First-principles data

Q: What does HSE06@PBE give for ordered AlSb0.25P0.75 [P-43m] ([001] axis strained uniaxially by +2%)?
A: The calculated minimum direct band gap is 1.184 eV.

Q: What does GW (G0W0 from PBEsol) give for lithium sulfide (Li2S) [Fm-3m] (constrained to the Li2Se lattice)?
A: The calculated minimum direct band gap is 5.156 eV.

Q: What does HSE06@PBE give for ordered ZrS0.5Se1.5 [C2]?
A: The calculated minimum direct band gap is 2.699 eV.

Task: estimate the LDA result for LiSbWO6 [Imma].
Answer: calculated minimum direct band gap 2.997 eV